crystal; symmetry; functional; result
NbMnRuRh; F-43m, #216; DFT (r2SCAN); "imaginary part of the interband dielectric function at 3 eV 32; imaginary part of the interband dielectric function at 5 eV 11"
CuAuBe4; F-43m; DFT (r2SCAN); "imaginary part of the interband dielectric function at 3 eV 12; imaginary part of the interband dielectric function at 5 eV 9.4"
Ni4AlGe; Pmc2_1, #26; DFT (r2SCAN); "imaginary part of the interband dielectric function at 0.5 eV 104; imaginary part of the interband dielectric function at 0.75 eV 77; imaginary part of the interband dielectric function at 1 eV 47; imaginary part of the interband dielectric function at 1.25 eV 31; imaginary part of the interband dielectric function at 1.5 eV 25; imaginary part of the interband dielectric function at 2 eV 17"
Y5ZrAs6; C2/m; DFT (r2SCAN); "imaginary part of the interband dielectric function at 3 eV 10; imaginary part of the interband dielectric function at 5 eV 9.1"
La4PCl5; C2/m, #12; r2SCAN+rVV10; "imaginary part of the interband dielectric function at 3 eV 3.4; imaginary part of the interband dielectric function at 5 eV 3.7"
Ni5PtZn6; Cmmm, #65; DFT (r2SCAN); "imaginary part of the interband dielectric function at 3 eV 8.6; imaginary part of the interband dielectric function at 5 eV 7.7"
Sr2Ru2Ga2C; C2/m, #12; DFT (r2SCAN); "imaginary part of the interband dielectric function at 0.5 eV 39; imaginary part of the interband dielectric function at 0.75 eV 27; imaginary part of the interband dielectric function at 1 eV 19; imaginary part of the interband dielectric function at 1.25 eV 17; imaginary part of the interband dielectric function at 1.5 eV 15; imaginary part of the interband dielectric function at 2 eV 13"
Y2NiAu; P2_1/m, #11; DFT (r2SCAN); "imaginary part of the interband dielectric function at 0.5 eV 51; imaginary part of the interband dielectric function at 0.75 eV 56; imaginary part of the interband dielectric function at 1 eV 33; imaginary part of the interband dielectric function at 1.25 eV 26; imaginary part of the interband dielectric function at 1.5 eV 19; imaginary part of the interband dielectric function at 2 eV 17"
LaY2Pd2Al7; R-3m; DFT (r2SCAN); "imaginary part of the interband dielectric function at 3 eV 14; imaginary part of the interband dielectric function at 5 eV 7.8"
CoNi4Rh4; I4/mmm, #139; DFT (r2SCAN); "imaginary part of the interband dielectric function at 0.5 eV 124; imaginary part of the interband dielectric function at 0.75 eV 80; imaginary part of the interband dielectric function at 1 eV 62; imaginary part of the interband dielectric function at 1.25 eV 53; imaginary part of the interband dielectric function at 1.5 eV 41; imaginary part of the interband dielectric function at 2 eV 28"
In3Ga2Sn3; Immm; DFT (r2SCAN); "imaginary part of the interband dielectric function at 3 eV 5.9; imaginary part of the interband dielectric function at 5 eV 1.3"
UCoSn; P-62m, #189; DFT (r2SCAN); "imaginary part of the interband dielectric function at 3 eV 16; imaginary part of the interband dielectric function at 5 eV 10"